{"compound": "BaAg2Al", "space_group": "R-3m", "method": "DFT (PBE)", "ΔEf [eV per atom]": -0.3}
{"compound": "monoclinic MgZn₆O₇", "space_group": "#12", "method": "MACE-MPA-0 (machine-learned potential)", "ΔEf [eV per atom]": -1.6}